Computed values

When the unimolecular decomposition V(SH)2⁻ → SH + V(SH)⁻ in vacuum is calculated with ωB97M-V//ωB97X-D3(BJ) (remark: not checked against measurements), the ΔE of dissociation at 0 K is 3.99 eV.

When the gas-phase dissociation WOF4(NHMe2)⁻ → WOF4⁻ + HNMe2 is calculated with ωB97M-V//ωB97X-D3(BJ) (remark: not checked against measurements), the ΔE of dissociation at 0 K is 0.63 eV.

We ran ωB97M-V//ωB97X-D3(BJ) on the gas-phase dissociation Ta(NtBu)(NMe2)⁺ → Ta(NMe2) + NtBu⁺ (rearranged) (remark: not checked against measurements) and found that its ΔE of dissociation at 0 K is 5.65 eV.

We ran ωB97M-V//ωB97X-D3(BJ) on Cl loss from CH2Cl2⁺ to give CH2Cl⁺ in the gas phase (remark: not checked against measurements) and found that its ΔE of dissociation at 0 K is 1.06 eV.

We ran ωB97M-V//ωB97X-D3(BJ) on the gas-phase dissociation CFBrI2⁺ (rearranged) → CFI2 + Br⁺ (remark: not checked against measurements) and found that its ΔE of dissociation at 0 K is 4.82 eV.

We ran ωB97M-V//ωB97X-D3(BJ) on the gas-phase dissociation AlH2(NEtMe2)⁺ → AlH2⁺ + NEtMe2 (remark: not checked against measurements) and found that its ΔE of dissociation at 0 K is 3.20 eV.

We ran ωB97M-V//ωB97X-D3(BJ) on the gas-phase dissociation AlMe(SMe)⁻ → AlMe + SMe⁻ (remark: not checked against measurements) and found that its ΔE of dissociation at 0 K is 1.85 eV.

We ran ωB97M-V//ωB97X-D3(BJ) on the gas-phase dissociation IrF2(NH2)⁻ → IrF(NH2)⁻ + F (remark: not checked against measurements) and found that its ΔE of dissociation at 0 K is 3.97 eV.

We ran ωB97M-V//ωB97X-D3(BJ) on the dissociation of IrCl(PF3)⁺ into IrCl and PF3⁺ in the gas phase (remark: not checked against measurements) and found that its ΔE of dissociation at 0 K is 4.81 eV.

When the gas-phase dissociation GaClBr2⁺ → GaBr2⁺ + Cl is calculated with ωB97M-V//ωB97X-D3(BJ) (remark: not checked against measurements), the ΔE of dissociation at 0 K is 1.35 eV.

When CO(OH)2⁺(g) → HOCO2⁺(g, rearranged) + H(g) (parent molecule: carbonic acid) is calculated with ωB97M-V//ωB97X-D3(BJ) (remark: not checked against measurements; a structure keeps a stray imaginary mode), the ΔE of dissociation at 0 K is 4.94 eV.

We ran ωB97M-V//ωB97X-D3(BJ) on the gas-phase dissociation SiMe3(iPr)⁺ → SiMe3⁺ + iPr (remark: not checked against measurements) and found that its ΔE of dissociation at 0 K is 1.28 eV.

When the gas-phase dissociation Zn(SMe)2⁺ → Zn(SMe)⁺ + SMe is calculated with ωB97M-V//ωB97X-D3(BJ) (remark: not checked against measurements), the ΔE of dissociation at 0 K is 2.34 eV.

When F loss from GaFBr2⁺ to give GaBr2⁺ in the gas phase is calculated with ωB97M-V//ωB97X-D3(BJ) (remark: not checked against measurements), the ΔE of dissociation at 0 K is 2.05 eV.

When AlCl(SH)⁻(g) → Al(SH)(g) + Cl⁻(g) is calculated with ωB97M-V//ωB97X-D3(BJ) (remark: not checked against measurements), the ΔE of dissociation at 0 K is 1.81 eV.

We ran ωB97M-V//ωB97X-D3(BJ) on F loss from IF4⁺ to give IF3⁺ in the gas phase (remark: not checked against measurements) and found that its ΔE of dissociation at 0 K is 3.24 eV.

We ran ωB97M-V//ωB97X-D3(BJ) on the dissociation of W(CO)4(OH2)⁺ into W(CO)4⁺ and H2O in the gas phase (remark: not checked against measurements; far from the other functionals) and found that its ΔE of dissociation at 0 K is 1.85 eV.

When Ti(O)H2⁻(g) → Ti(O)H(g) + H⁻(g) is calculated with ωB97M-V//ωB97X-D3(BJ) (remark: not checked against measurements), the ΔE of dissociation at 0 K is 3.60 eV.

When the gas-phase dissociation TaF5(NH3)⁺ (in loosely held pieces) → TaF4(NH3) + F⁺ is calculated with ωB97M-V//ωB97X-D3(BJ) (remark: not checked against measurements), the ΔE of dissociation at 0 K is 12.99 eV.

When SnFI⁻(g) → SnI(g) + F⁻(g) is calculated with ωB97M-V//ωB97X-D3(BJ) (remark: not checked against measurements), the ΔE of dissociation at 0 K is 3.17 eV.

When LuBr2⁻(g) → LuBr(g) + Br⁻(g) is calculated with ωB97M-V//ωB97X-D3(BJ) (remark: not checked against measurements), the ΔE of dissociation at 0 K is 2.34 eV.

When the gas-phase dissociation GaMe(OtBu)⁻ → Ga(OtBu) + CH3⁻ is calculated with ωB97M-V//ωB97X-D3(BJ) (remark: not checked against measurements), the ΔE of dissociation at 0 K is 2.26 eV.

We ran ωB97M-V//ωB97X-D3(BJ) on the unimolecular decomposition TaF5(NH3)⁻ → NH3 + TaF5⁻ in vacuum (remark: not checked against measurements) and found that its ΔE of dissociation at 0 K is 0.57 eV.

We ran ωB97M-V//ωB97X-D3(BJ) on the gas-phase dissociation GeCl3(NHtBu)⁻ → GeCl3 + NHtBu⁻ (remark: not checked against measurements) and found that its ΔE of dissociation at 0 K is 4.02 eV.

We ran ωB97M-V//ωB97X-D3(BJ) on the gas-phase dissociation ZrCl2Br⁻ → ZrCl2⁻ + Br (remark: not checked against measurements; a ground state's spin is unsure; spin-contaminated) and found that its ΔE of dissociation at 0 K is 4.42 eV.

We ran ωB97M-V//ωB97X-D3(BJ) on gas-phase fragmentation of the HfCl2(NH2)2⁻ anion to HfCl(NH2)2⁻ and atomic chlorine (remark: not checked against measurements) and found that its ΔE of dissociation at 0 K is 5.06 eV.

When the gas-phase dissociation MoO(Me-amd)⁻ → Mo(Me-amd) + O⁻ (Me-amd: N,N'-dimethylacetamidinato) is calculated with ωB97M-V//ωB97X-D3(BJ) (remark: not checked against measurements; a ground state's spin is unsure), the ΔE of dissociation at 0 K is 5.93 eV.

We ran ωB97M-V//ωB97X-D3(BJ) on the gas-phase dissociation InH2Et⁻ → InH2 + C2H5⁻ (remark: not checked against measurements) and found that its ΔE of dissociation at 0 K is 3.17 eV.

We ran ωB97M-V//ωB97X-D3(BJ) on the gas-phase dissociation InH3(OMe2)⁺ (rearranged) → InH3⁺ (as loosely held pieces) + Me2O (remark: not checked against measurements; DFT may falsely share the charge between the ion's pieces) and found that its ΔE of dissociation at 0 K is 1.65 eV.

We ran ωB97M-V//ωB97X-D3(BJ) on the reaction RuH2Cl⁺(g, rearranged) → RuH2(g) + Cl⁺(g) (remark: not checked against measurements; a ground state's spin is unsure) and found that its ΔE of dissociation at 0 K is 8.14 eV.

When the gas-phase dissociation GeMe2(iPr)⁻ → GeMe2⁻ + iPr is calculated with ωB97M-V//ωB97X-D3(BJ) (remark: not checked against measurements), the ΔE of dissociation at 0 K is 2.56 eV.

We ran ωB97M-V//ωB97X-D3(BJ) on the gas-phase dissociation InFCl2⁺ → InFCl⁺ + Cl (remark: not checked against measurements) and found that its ΔE of dissociation at 0 K is 0.80 eV.